Simulation summary

DFT (r2SCAN) predicts that Mg6In2N (space group Fm-3m) has a volume of 19 Å³/atom. r²SCAN+D3(BJ)-ATM gives a neutral W vacancy (site 3 of 8) in W11Mo5 (space group Pm) (32-atom cell) a density of states within about 0.4 eV of the Fermi level of 0.472 states/eV per atom. PET-OMAD-S (machine-learned potential) predicts that Mg4ZnSn3 (space group P4/mmm) has an elastic constant C44 of 10.48 GPa, a Poisson's ratio (Hill average) of 0.378, a longitudinal speed of sound in a polycrystal of 3.614 km/s, a transverse speed of sound in a polycrystal of 1.601 km/s and an elastic Debye temperature of 193.0 K. hybrid DFT (HSE06) predicts that a neutral vacancy on the Cr sublattice (next to 2 Cr and 6 V) in V3Cr5 (space group Im-3m) (Cr-rich environment, 32 atoms per supercell) (remark: doubtful: it includes the strain energy of another functional's geometry) has a formation energy of 2.5 eV. hybrid DFT (HSE06) predicts that GeSi5 (space group P21/m) has a calculated smallest direct gap of 1.237 eV. hybrid DFT (HSE06) predicts that Y2Ti2O5S2 (yttrium titanium oxysulfide) (space group I4/mmm) has a calculated smallest direct gap of 1.977 eV. In the lab, Y2Ti2O5S2 (I4/mmm) shows a band gap of 1.9 eV. DFT (PBEsol) predicts that the (110) Zr3Fe surface (space group P4/mmm) (thickness t = 9.0 Å) has a surface energy of 1.7 J/m2. DFT (r2SCAN) predicts that the (110) FePd8 surface (space group I4/mmm) (thickness t = 11.6 Å) has a surface energy of 1.7 J/m2. DFT (PBEsol) predicts that Mo on the Y site in Y3ScO6 (space group R-3) (on 1 of 12 sublattice sites) (remark: doubtful: two programs disagree under PBEsol) has a largest spin moment on one atom of 1.823 μB. DFT (r2SCAN) predicts that the (010) surface of Cu2Ni3Sn2 (space group Cm) (3.9 Å film) has a work function of 4.5 eV. AM05 gives a (100) film of Sr4Sb2N (about 10 Å thick (on the ordered crystal's own axes)) a density of states within about 0.2 eV of the Fermi level of 1.057 states/eV per atom. SevenNet-l3i5 (machine-learned potential) gives Hf2TaNbO8 (space group Cmm2) a volume of 13 Å³/atom. BEEF-vdW gives neutral Se on the Cu site in NaCuMnSe2 (space group Cm) (calculated in a cell of 30 atoms) a net spin moment of the cell of 1.001 μB and a largest spin moment on one atom of 4.005 μB. DFT (PBEsol) predicts that Ta3ZnC2 (space group P63/mmc) has a density of states within about 0.4 eV of the Fermi level of 0.385 states/eV per atom. DFT (r2SCAN) gives NdTl3 (space group Pm-3m) a density of states within about 0.4 eV of the Fermi level of 1.359 states/eV per atom and a largest spin moment on one atom of 3.360 μB. vdW-DF3-opt2 predicts that Sc3Pd12Sb (space group P4/mmm) has a density of states within about 0.4 eV of the Fermi level of 0.553 states/eV per atom. PET-OMat-S (machine-learned potential) predicts that FeCo6Ga5 (space group Cmmm) has a shear modulus (Hill average) of 67.37 GPa, a Young's modulus (Hill average) of 178.6 GPa, a Poisson's ratio (Hill average) of 0.325, a longitudinal speed of sound in a polycrystal of 5.430 km/s, a transverse speed of sound in a polycrystal of 2.763 km/s and an elastic Debye temperature of 403.9 K. DFT (PBEsol) gives SrPb4SeS4 (space group Imm2) a formation energy of -0.9 eV/atom. DFT (PBEsol) predicts that Eu on the Sr site in SrSi2 (strontium disilicide) (space group R-3m) (on 1 of 8 sublattice sites) has a substitution energy of -0.3 eV. DFT (r2SCAN) predicts that La2Co2BC3 (space group P1) has an energy of mixing from LaCoC2 and LaCoB2 in the Cc structure of -3.454 meV/atom. HSE12s gives the (100) BaFeCoP2 surface (space group I-4m2) (thickness t = 3.7 Å) a calculated band gap of 0.0 eV. DFT (r2SCAN) predicts that Mg on the Ca site in CaRu2P2 (space group I4/mmm) (on 1 of 5 sublattice sites) has a density of states within about 0.4 eV of the Fermi level of 0.294 states/eV per atom. PET-OMat-S (machine-learned potential) predicts that MnAlSi (space group I4mm) has a shear modulus (Hill average) of 130.4 GPa, a Young's modulus (Hill average) of 314.7 GPa, an elastic constant C11 of 301.4 GPa, an elastic constant C12 of 120.2 GPa, an elastic constant C13 of 117.4 GPa and an elastic constant C33 of 294.2 GPa. DFT (r2SCAN) predicts that MgHfPtPd (space group F-43m) has a lattice constant a of 6.472 Å, a density of 12.36 g/cm³, a mean distance to the nearest neighbour of 2.802 Å and a shortest distance between two atoms of 2.802 Å. SCAN+rVV10 gives Hg on the Al site in Au5Ag5Al2 (space group C2/m) (on 1 of 6 sublattice sites) (remark: doubtful: it includes the strain energy of another functional's geometry) a substitution energy of 1.2 eV. DFT (PBEsol) predicts that the (001) La3GeS2 surface (space group Immm) (thickness t = 12.5 Å) has a work function of 2.3 eV. hybrid DFT (HSE06) predicts that the (11-20) surface of InSnSb (space group P63mc) (6.4 Å film) (remark: doubtful: it includes the strain energy of another functional's geometry) has a surface energy of 0.3 J/m2. DFT (PBEsol) gives the (100) TiCoNiZn surface (space group I-4m2) (thickness t = 7.7 Å) a surface energy of 2.4 J/m2. WC predicts that neutral Si on the Mg site in MgCu2SiS2Se2 (space group C2) (32-atom cell, μi = μi(pure element)) (remark: doubtful: it includes the strain energy of another functional's geometry) has a formation energy of 3.6 eV. DFT (PBEsol) predicts that Ga substituting for Pt (site 2 of 3) in Sr2Pt4NiGe3 (space group P-4m2) (25% Ga) has a density of states within about 0.4 eV of the Fermi level of 0.668 states/eV per atom. DFT (PBEsol) predicts that KCrSeTe (space group R3m) has a mean electron effective mass of 0.35 m_e. GAM predicts that the (010) ScAgSnS3 surface (space group Cmcm) (thickness t = 20.5 Å) has a calculated band gap of 1.1 eV.